Calculated properties

* rutile VO2 (001) surface [P4_2/mnm, tetragonal], 4.2-Å-thick slab: PBEsol surface energy σ 1.65 J/m²
* ordered Hf0.5Zr0.5N [Pmma, orthorhombic], point defect O(N) (next to 4 Hf and 2 Zr), 1 of 16 replaced: MACE-MPA-0 (machine-learned potential) substitution energy E_sub -1.52 eV
* In2NAs [R3m, rhombohedral]: PW91 volume per atom 22.8 Å3/atom
* NiCu [P4/nmm], (001) surface, 21.1 Å film: EAM (force field) surface energy σ 2.24 J/m²
* Li2MgSi [P-43m, cubic], point defect Pt(Li) (site 1 of 3), 1 of 16 replaced: r2SCAN lattice parameter along the a axis 6.296 Å, average distance from the dopant site to its 8 nearest neighbors 2.587 Å, relative variation of the volume per atom -1.607 %
* SnSi2Ge3 (100) surface [Pmn2_1, orthorhombic], slab thickness 6.1 Å, H-passivated: HSE06 calculated direct gap Eg,dir 2.150 eV
* ordered MoSe1.5Te0.5 [P3m1, trigonal], point defect F(i)[0], supercell of 24 atoms: vdW-DF-C09 (remark: doubtful: the moment doesn't fit the electron count, so bands are partly filled on this k-mesh) net spin magnetic moment per cell 0.875 μ_B, max. atomic spin moment ms 0.226 μ_B
* CuPt-ordered Ga2AsSb [R3m], Sn substituting for Sb, 25% Sn: PBEsol density of states within about 0.4 eV of the Fermi energy 0.161 states/eV per atom
* ordered Hf0.5Ti0.5N [P-6m2, hexagonal], point defect V(N)[0], 36-atom supercell, elemental reference states: LDA (remark: doubtful: it includes the strain energy of another functional's geometry) formation enthalpy 4.27 eV
* Al3PAs2 [P3m1], (11-20) surface, 8.0 Å film: HSEsol conduction band minimum below the vacuum level 4.12 eV
* Bi5SbSeTe8 [Cm, monoclinic], nanosheet, 2-layer: rev-vdW-DF2 calculated energy band gap 0.46 eV
* GeSi2N4 [P2_1/m, monoclinic], point defect V(Si)[0] (site 1 of 2), supercell of 28 atoms: PBEsol (remark: doubtful: the moment doesn't fit the electron count, so bands are partly filled on this k-mesh) net spin magnetic moment per cell 2.877 μ_B, max. atomic spin moment ms 0.670 μ_B
* SnGe7 [P-43m], neutral Ge vacancy (next to 4 Ge), 32-atom cell, Ge-rich: RPBE formation enthalpy 2.18 eV
* PbFCl-type BaFCl (100) surface, 8.9-Å-thick slab: PBE ionization energy 6.39 eV
* PbSn2O3 [P2_1/m, monoclinic], nanosheet, 1 monolayer: rev-vdW-DF2 ΔHf -1.31 eV per atom
* ordered Si0.875Ge0.125 [P-43m, cubic], point defect V(Si)[0] (next to 1 Ge and 3 Si), 32-atom supercell, Ge-rich conditions: PBE formation enthalpy 3.46 eV
* ordered Mg0.6Zn0.4O (100) surface [C2/m, monoclinic], 8.6-Å-thick slab: PBE (remark: doubtful: the gap is so narrow that the bands may be crossed or inverted) calculated energy band gap 0.03 eV
* fluorite-type Al2Cu [Fm-3m, cubic]: LDA density of states within about 0.2 eV of the Fermi energy 0.277 states/eV per atom, mean Fermi velocity ⟨vF⟩ 11.52 10⁵ m/s
* Na2AgCuI4 [P-42m, tetragonal]: PBE effective mass of electrons 0.26 m_0
* HfZr2Se6 [C2/m, monoclinic], nanosheet, 2-layer: HSE06@PBE ionization energy 5.89 eV
* P-AuBr: LDA effective mass of electrons 0.42 m_0
* GeSiN2O (010) surface [Cm, monoclinic], 6.0-Å-thick slab: PBE calculated energy band gap 1.78 eV
* beta-Ge3N4 [P63/m], neutral N vacancy (site 1 of 2), 28-atom cell, Ge-rich: PBE (remark: doubtful: it includes the strain energy of another functional's geometry) formation enthalpy 2.38 eV
* GeSSe [P3m1, trigonal], nanosheet, 3-layer: HSE06 calculated energy band gap 0.45 eV